First-principles data

Task: estimate the ωB97X-D3(BJ) result for the gas-phase reaction Ru(chd)(CO)2 + SiH3NHSiH3 → RuH(N(SiH3)2)(chd)(CO)2 (second reactant: a molecular model of an imide bridge; surface modeled: silicon nitride; chd: 1,3-cyclohexadiene) (remark: the new group bends back onto the metal, which a surface may not allow; a species has a lower, rearranged form).
Answer: H-N distance (broken bond, in the product) 2.76 Å, H-N Mayer bond order (broken bond, in the product) 0.00, Ru-H distance (new bond in the product) 1.59 Å, Ru-H Mayer bond order (new bond in the product) 0.86, Ru-N distance (new bond in the product) 2.14 Å and Ru-N Mayer bond order (new bond in the product) 0.44

Q: What does ωB97X-D3(BJ) give for the gas-phase reaction NH3 + SiCl(OSiH3)3 → HCl + Si(NH2)(OSiH3)3 (second reactant: a molecular model of a chloride; surface modeled: silica)?
A: The H-N distance (reacting bond in the first reactant) is 1.01 Å, the H-N Mayer bond order (reacting bond in the first reactant) is 1.00, the Si-Cl distance (reacting bond in the second reactant) is 2.06 Å, the Si-Cl Mayer bond order (reacting bond in the second reactant) is 1.12 and the Hirshfeld charge on the Si at the reaction site in the second reactant is 0.57 e.

Task: estimate the ωB97X-D3(BJ) result for the reactant complex of the gas-phase reaction Si(CH3)2(N(CH3)2)2 + SiF(OH)(OSiH3)2 → Si(CH3)2(N(CH3)2)(OSiF(OSiH3)2) + HN(CH3)2 (singlet; second reactant: a molecular model of a silanol beside a fluoride; surface modeled: silica).
Answer: H-N distance (bond that the reaction forms) 1.68 Å and H-N Mayer bond order (bond that the reaction forms) 0.14

Task: estimate the ωB97X-D3(BJ) result for the product complex of the gas-phase reaction C6H5NH2 + Si(OH)3(Si(OH)3) → SiH(OH)3 + Si(OH)3(NHC6H5) (singlet; second reactant: a molecular model of an oxygen vacancy, which is an Si-Si bond; surface modeled: silica).
Answer: H-N distance (bond that the reaction breaks) 3.16 Å, H-N Mayer bond order (bond that the reaction breaks) 0.00, Si-Si distance (bond that the reaction breaks) 3.95 Å, Si-Si Mayer bond order (bond that the reaction breaks) 0.00, H-Si distance (bond that the reaction forms) 1.47 Å and H-Si Mayer bond order (bond that the reaction forms) 0.96

Q: What does ωB97X-D3(BJ) give for the gas-phase reaction HfCp2Cl2 + cyclo[NHSiH2NHSiH2] → Hf(cyclo[NSiH2NHSiH2])Cp2Cl + HCl (second reactant: a molecular model of a silazane ring of two Si; surface modeled: silicon nitride) (remark: a structure keeps a stray imaginary mode)?
A: The H-N distance (reacting bond in the second reactant) is 1.00 Å and the H-N Mayer bond order (reacting bond in the second reactant) is 0.96.

Task: estimate the ωB97X-D3(BJ) result for the transition state of the gas-phase reaction CoCp(CO) + cyclo[NHSiH2NHSiH2] → CoH(cyclo[NSiH2NHSiH2])Cp(CO) (singlet path; second reactant: a molecular model of a silazane ring of two Si; surface modeled: silicon nitride).
Answer: H-N distance (breaking bond) 1.54 Å, H-N Mayer bond order (breaking bond) 0.17, Co-H distance (forming bond) 1.45 Å, Co-H Mayer bond order (forming bond) 0.70, Co-N distance (forming bond) 1.90 Å and Co-N Mayer bond order (forming bond) 0.66

Task: estimate the ωB97X-D3(BJ) result for the reactant complex of the gas-phase reaction HN(CH3)2 + Si(O)(OSiH3)2 → Si(OH)(OSiH3)2(N(CH3)2) (singlet; second reactant: a molecular model of a silanone, which is an Si=O; surface modeled: silica).
Answer: H-N distance (bond that the reaction breaks) 1.02 Å, H-N Mayer bond order (bond that the reaction breaks) 0.93, H-O distance (bond that the reaction forms) 2.91 Å, H-O Mayer bond order (bond that the reaction forms) 0.00, Si-N distance (bond that the reaction forms) 1.91 Å and Si-N Mayer bond order (bond that the reaction forms) 0.70

Task: estimate the ωB97X-D3(BJ) result for the transition state of the gas-phase addition Nb((CH3)3CN)(N(CH3)2)3 + NH3 → Nb((CH3)3CNH)(N(CH3)2)3(NH2) (singlet path).
Answer: H-N distance (breaking bond) 1.37 Å, H-N Mayer bond order (breaking bond) 0.39, Nb-N distance (forming bond) 2.34 Å, Nb-N Mayer bond order (forming bond) 0.59, H-N distance (forming bond) 1.24 Å and H-N Mayer bond order (forming bond) 0.44

Q: What does ωB97X-D3(BJ) give for the gas-phase TS connecting the reactants C₆H₅NH₂ and SiCl(OSiH₃)₃ with the products HCl and Si(OSiH₃)₃(NHC₆H₅) (singlet path, step 2 of 2; second reactant: a molecular model of a chloride; surface modeled: silica)?
A: The H-N distance (bond that the reaction breaks) is 1.34 Å, the H-N Mayer bond order (bond that the reaction breaks) is 0.33, the Si-Cl distance (bond that the reaction breaks) is 3.47 Å, the Si-Cl Mayer bond order (bond that the reaction breaks) is 0.09, the H-Cl distance (bond that the reaction forms) is 1.50 Å and the H-Cl Mayer bond order (bond that the reaction forms) is 0.66.

Q: What does ωB97X-D3(BJ) give for the reactant complex of the gas-phase reaction C6H5NH2 + Si(OH)3(Si(OH)3) → SiH(OH)3 + Si(OH)3(NHC6H5) (singlet; second reactant: a molecular model of an oxygen vacancy, which is an Si-Si bond; surface modeled: silica)?
A: The H-N distance (bond that the reaction breaks) is 1.01 Å, the H-N Mayer bond order (bond that the reaction breaks) is 0.97, the Si-Si distance (bond that the reaction breaks) is 2.33 Å, the Si-Si Mayer bond order (bond that the reaction breaks) is 0.89, the H-Si distance (bond that the reaction forms) is 3.49 Å and the H-Si Mayer bond order (bond that the reaction forms) is 0.00.

Q: What does ωB97X-D3(BJ) give for the reactant complex of the gas-phase reaction Si(CH3)3(NHSi(CH3)3) + Si(OH)(NH2)3 → Si(CH3)3(OSi(NH2)3) + Si(CH3)3(NH2) (singlet; second reactant: a molecular model of a silanol on nitride; surface modeled: silicon nitride)?
A: The H-N distance (bond that the reaction forms) is 1.98 Å and the H-N Mayer bond order (bond that the reaction forms) is 0.08.

Task: estimate the ωB97X-D3(BJ) result for the gas-phase reaction HF + Si(NH2)4 → NH3 + SiF(NH2)3 (second reactant: a molecular model of an amino group; surface modeled: silicon nitride).
Answer: H-N distance (new bond in the first product) 1.01 Å, H-N Mayer bond order (new bond in the first product) 1.00, Si-F distance (new bond in the second product) 1.61 Å, Si-F Mayer bond order (new bond in the second product) 1.09 and Hirshfeld charge on the Si in the second product 0.50 e

Q: What does ωB97X-D3(BJ) give for the gas-phase reaction C6H5NH2 + SiCl(OSiH3)3 → HCl + Si(OSiH3)3(NHC6H5) (second reactant: a molecular model of a chloride; surface modeled: silica)?
A: The H-N distance (reacting bond in the first reactant) is 1.01 Å, the H-N Mayer bond order (reacting bond in the first reactant) is 0.98, the Si-Cl distance (reacting bond in the second reactant) is 2.06 Å, the Si-Cl Mayer bond order (reacting bond in the second reactant) is 1.12 and the Hirshfeld charge on the Si at the reaction site in the second reactant is 0.57 e.

Q: What does ωB97X-D3(BJ) give for the transition state of the gas-phase reaction Si(CH3)3(NHSi(CH3)3) + cyclo[NHSiH2NHSiH2] → Si(CH3)3(cyclo[NSiH2NHSiH2]) + Si(CH3)3(NH2) (singlet path; second reactant: a molecular model of a silazane ring of two Si; surface modeled: silicon nitride)?
A: The H-N distance (forming bond) is 1.09 Å and the H-N Mayer bond order (forming bond) is 0.72.

Q: What does ωB97X-D3(BJ) give for the gas-phase reaction NH3 + cyclo[OSiH2OSiH2OSiH2] → NH2SiH2OSiH2OSiH2OH (second reactant: a molecular model of a siloxane ring of three Si; surface modeled: silica)?
A: The H-N distance (reacting bond in the first reactant) is 1.01 Å, the H-N Mayer bond order (reacting bond in the first reactant) is 1.00, the Si-O distance (reacting bond in the second reactant) is 1.64 Å, the Si-O Mayer bond order (reacting bond in the second reactant) is 1.11 and the Hirshfeld charge on the Si at the reaction site in the second reactant is 0.51 e.

Q: What does ωB97X-D3(BJ) give for the reactant complex of the gas-phase reaction Mo(N(CH3)2)4 + SiH3OH → Mo(N(CH3)2)3(OSiH3) + HN(CH3)2 (singlet; second reactant: a molecular model of a lone silanol, in its smallest model; surface modeled: silica)?
A: The H-N distance (bond that the reaction forms) is 3.16 Å and the H-N Mayer bond order (bond that the reaction forms) is 0.00.